Calculated properties

| compound | symmetry | theory | result |
|---|---|---|---|
| Zr13Co8Au6Sn13 | R3, no. 146 | r²SCAN | largest atomic moment 1.63 μB; magnetisation 0.00 T; lead of parallel spins over the best other order -9 meV per magnetic atom |
| Sc2MnAu3 | C2/m, no. 12 | r²SCAN | largest atomic moment 4.19 μB; magnetisation 0.00 T; size of the spin polarisation at Fermi level 0.0 %; lead of parallel spins over the best other order -9.8 meV per magnetic atom |